First-principles data

DFT-PBE predicts that LaAl2B (P6222) has a density ρ of 4.505 g cm⁻³, an average nearest-neighbor distance of 2.434 Å, a unit cell dimension a of 5.611 Å, a unit-cell parameter c of 8.260 Å and a ⟨d⟩ from the Al site to its 2 NNs of 2.203 Å.

DFT-PBE predicts that ScGaO3 (I4/mcm) has a density ρ of 5.067 g cm⁻³, an average nearest-neighbor distance of 1.986 Å, a unit cell dimension a of 5.383 Å, a unit-cell parameter c of 7.359 Å and a ⟨d⟩ from the Ga site to its 6 NNs of 1.957 Å.

r²SCAN+D3(BJ) predicts that bismuth diselenide (C2/m) has a density ρ of 7.301 g cm⁻³, an average nearest-neighbor distance of 2.606 Å, a unit cell dimension a of 16.74 Å, a b lattice parameter of 4.162 Å, a unit-cell parameter c of 12.09 Å and a conventional unit cell angle β of 127.6 deg.

DFT-PBE predicts that CuY2SnS6 (P-6m2) has a density ρ of 3.840 g cm⁻³, an average nearest-neighbor distance of 2.484 Å, a unit cell dimension a of 4.429 Å, a unit-cell parameter c of 14.07 Å and a ⟨d⟩ from the Cu site to its 5 NNs of 2.413 Å.